PBEsol gives Pca21 ZrO2 with N replacing 3.12% of the anions and Cl replacing 3.12% of the anions (no applied stress or strain, modeled with a Zr32O60N2Cl2 cell) (remark: not checked against measurements) a Hill bulk modulus of 198 GPa and a Hill shear modulus of 98 GPa.